intermetallic YRhZn(101̄0) surface (No. 189), 12.2 Å slab by MS-PBEl (remark: doubtful: it includes the strain energy of another functional's geometry) => surface energy γ 1.4 J m-2
palladium platinum germanide (Pd₃PtGe₂) (No. 15), (001) slab, 5.7 Å slab by hybrid DFT (HSE06) => calculated band gap 0.0 eV
Sc₂C (discandium carbide) (No. 164), Sb_Sc defect, 1 out of 18 by DFT (r2SCAN) => ΔE_sub 1.8 eV
intermetallic Ca₄Au₃Bi (No. 166) by hybrid DFT (HSE06) => incompressibility 39 GPa
tungsten aluminum oxide (WAlO₄) (No. 12), Mo_Al defect, 1 out of 8 by hybrid DFT (HSE06) => net spin magnetisation per cell 3 μ_B, max. atomic spin moment ms 1.816 μ_B
intermetallic MgMnZn₆(010) surface (No. 38), 8.3 Å slab by PBEsol+DMFT => largest long-lived d-shell local moment in the paramagnetic state 2.105 μ_B, largest equal-time local magnetic moment of any d shell 2.657 μ_B
intermetallic Ti₃InAl₂ (No. 123) by DFT (r2SCAN) => formation energy per atom -0.4 eV/atom
Hf₄VS₈Se₂ (No. 8) by PET-OMat-S (machine-learned potential) (remark: doubtful: it includes the strain energy of another functional's geometry) => formation energy per atom -1.4 eV/atom